Simulation summary

| crystal | case | method | remark | reaction energy per added molecule (on going from 3.20 to 3.74 per nm², negative if favourable) [eV] | reaction energy per added molecule (on going from 3.74 to 4.48 per nm², negative if favourable) [eV] |
|---|---|---|---|---|---|
| clean (100) facet of TiN | ordered monolayer of the alkyne C14H26 (R-C≡CH → RCC* + ½ H2, R = dodecyl) | r2SCAN+rVV10 on rev-vdW-DF2 geometries | not checked against measurements; a small difference, which magnifies errors | -1.0 | -1.5 |